PBE run on half-Heusler BiPdCe finished: cell volume per atom = 27.0 A^3/atom
PBE run on spinel Rh2CdO4 (remark: without LO-TO splitting) finished: top zone-centre optical mode = 584 cm⁻¹
PBEsol run on trigonal AlInN2 in P3m1 finished: polycrystalline shear wave velocity = 3.661 km/s, θ_D^el = 519.3 K
GFN1-xTB (tight binding) run on hexagonal diamond Si in P63/mmc finished: elastic constant C44 = 34.59 GPa
PET-OMat-S (machine-learned potential) run on monoclinic Al6TaTi in C2/m, +1% biaxial strain in the (001) plane finished: cell volume per atom = 16.1 A^3/atom
r²SCAN+rVV10 run on orthorhombic SiS2 finished: calculated direct gap E_g,dir = 3.447 eV
LDA run on trigonal MoTiS3Se in P3m1, +1.5% biaxial strain in the (0001) plane, other dimensions held finished: mean density of states in a window of roughly ±0.4 eV centred on E_F = 0.298 states/eV per atom
LDA run on NaNbO3 in R3m, -0.8% uniaxial strain along [0001] finished: calculated band gap E_g = 2.30 eV; vs experimental value: unstrained NaNbO3 (orthorhombic perovskite, Pbcm): band gap = 3.45 eV
PBE run on rhombohedral GaAlO3 in R3c, +2.4% biaxial strain in the (0001) plane finished: cell volume per atom = 9.8 A^3/atom
PBEsol run on half-Heusler BiPtY, -1.5% biaxial strain in the (111) plane (remark: without LO-TO splitting) finished: top zone-centre optical mode = 171 cm⁻¹
HSE06@PBE run on SrGeMoO6 in P312, -2.25% biaxial strain in the (11-20) plane finished: calculated band gap E_g = 3.66 eV
PBEsol run on beta-Ge3N4 in P63/m finished: length of lattice vector a = 8.051 Å, unit-cell edge length c = 3.082 Å, crystal density = 5.258 g/cm^3, mean nearest-neighbour distance = 1.836 Å, minimum distance from Ge to any other atom = 1.834 Å; vs experimental value: a = 8.028, c = 3.077 Å (β); Ge3N4 (phase not stated): density = 5.25 g/cm³ (300 K)
PBE run on MoNbSe4, sheet, +0.75% biaxial strain in its plane finished: work function = 5.50 eV
PBEsol run on wurtzite SiC finished: calculated band gap E_g = 2.12 eV; vs experimental value: band gap = 3.3 eV (2H)
r²SCAN+rVV10+SOC run on Te-I, at 8 GPa (remark: doubtful) finished: lowest Γ-point phonon frequency excluding acoustic modes (imaginary reported as negative) = 84.69 cm⁻¹
r2SCAN run on rhombohedral Si2CrMo2N5 in R3m (remark: not the ground state) finished: mean density of states in a window of roughly ±0.2 eV centred on E_F = 0.340 states/eV per atom, spin polarization ratio near the Fermi energy = 5.41 %, maximum spin magnetic moment on a single atom = 2.262 Bohr magnetons